1. BiOI, two-dimensional (2D) nanosheet, +0.75% in-plane biaxial strain: HSE06@PBE theoretical lowest direct band-gap energy E_dir 2.655 eV
2. LiIO3 in P63, +2% uniaxial strain along [0001], other dimensions held: HSE06@PBE theoretical lowest direct band-gap energy E_dir 4.965 eV
3. ZnCd6MgS8 in P-42m, at a pressure of 1 GPa: evGW0@r2SCAN theoretical lowest direct band-gap energy E_dir 2.708 eV
4. SrSbAsO6 in P312: SCAN theoretical lowest direct band-gap energy E_dir 3.926 eV
5. PtBaTeSe6 in P312: DFT-r2SCAN (remark: doubtful: the gap is so narrow that the bands may be crossed or inverted) theoretical lowest direct band-gap energy E_dir 0.190 eV
6. Ga4TeSe3 in P63mc, uniaxially strained by +0.5% along [1-100]: r2SCAN+D4 theoretical lowest direct band-gap energy E_dir 0.828 eV
7. SnMg3SrN4 in Cm: LAK theoretical lowest direct band-gap energy E_dir 1.683 eV
8. C8H8O2Te2 in P-1, +1% biaxial strain in the (001) plane: HSE06+D3 theoretical lowest direct band-gap energy E_dir 1.302 eV